Simulation summary

Formula, Space group, Case, experiment, Method, Remark, Result
Si2C3, C2/m, -, -, r2SCAN, -, energy of formation 0.59 eV/atom
Na6S2Se, I4/mmm, -, -, mTASK, -, mean electron mass 0.39 m_e
rhombohedral GaSi₂Ge, #160, -, -, TM, -, density of states within about 0.2 eV of the Fermi level 0.383 states/eV per atom; mean Fermi velocity 10.30 10⁵ m/s
tetragonal SrPtTe, #109, -, -, WC, -, volume 26.3 Å³/atom
Hg2WO4, C2/c, -, -, PBEsol, -, volume 16.1 Å³/atom
CoGe2, Fm-3m, -, -, HISS, -, density of states within about 0.2 eV of the Fermi level 0.345 states/eV per atom; mean Fermi velocity 8.653 10⁵ m/s
tetragonal HfZr₂Ru₃, #123, uniaxial strain ε = -1.5% along [001], -, OFR2, -, "density of states within about 0.2 eV of the Fermi level 0.274 states/eV per atom; energy relative to the unstrained cell 4.090 meV/atom; uniaxial stress, positive in tension -5.075 GPa"
orthorhombic Na₄CuI₅, #71, -, -, PET-OMat-S (machine-learned potential), -, energy of formation -1.07 eV/atom
hexagonal LiTaO₂, #194, -, -, LDA+U, -, hole mass (harmonic mean over directions) 0.626 m_e
rhombohedral NiZrO₃, #148, -, -, PBEsol+DMFT, -, largest lasting moment of a d shell in the paramagnet 1.882 μB; largest instantaneous moment of a d shell 1.917 μB
IrRh2Al3, Cmmm, -, -, r2SCAN, -, electron-phonon coupling constant λ 0.112; electrons' mean free path at 300 K 62.85 nm
rhombohedral Ba₄N₂HCl, #166, -, -, r²SCAN+D3(BJ)-ATM, without LO-TO splitting, top optical phonon 751 cm-1
tetragonal Li₂GaScO₄, #82, -, -, HSE06, -, density 3.454 g/cm³; mean distance to the nearest neighbour 1.908 Å; lattice constant a 4.512 Å; lattice constant c 9.096 Å; mean distance from the Sc site to its 4 nearest neighbours 1.976 Å
Cs2KAlCl6, Fm-3m, -, -, WC, -, theoretical band gap 4.61 eV
A15 Cr₃Ge, -, -3% equibiaxial strain in (111), "unstrained Cr3Ge (A15, Pm-3n): band gap = 0 eV (a metal, no gap)", HSE06, -, theoretical band gap 0.00 eV
monoclinic ordered Ga₀.₄Al₀.₆Sb, #5, -, -, PET-OMAD-S (machine-learned potential), -, volume 28.9 Å³/atom
MoW2N3, Cm, -, -, PBEsol+DMFT, -, largest lasting moment of a d shell in the paramagnet 0.133 μB; largest instantaneous moment of a d shell 1.708 μB; mass enhancement of the quasiparticles 1.058
tetragonal InGa₅As₆, #115, -, -, mTASK, -, theoretical smallest direct gap 1.234 eV
orthorhombic Au₄CuSn, #65, -, -, SCAN, -, theoretical band gap 0.00 eV
C15 TaCo2, Fd-3m, -, -, MS0, -, net moment 0.89 μB/atom
cubic NbAgCu₄, #216, -, -, HSEsol, without LO-TO splitting, top optical phonon 358 cm-1
V2TaSn, Cmcm, on the lattice of Ti2TaSn, -, HSE06, -, lowest optical phonon at the zone centre (negative if imaginary) 19.06 cm⁻¹
tetragonal Ga₂SiS, #122, -, -, r2SCAN, without LO-TO splitting, top optical phonon 412 cm-1
orthorhombic Ba₃Ti₂O₇, #42, at 7.5 gigapascals, -, HSE06+BSE, -, binding energy of the lowest direct exciton 0.438 eV; energy of the lowest bright exciton 3.038 eV; refractive index at 589 nm with excitons 2.366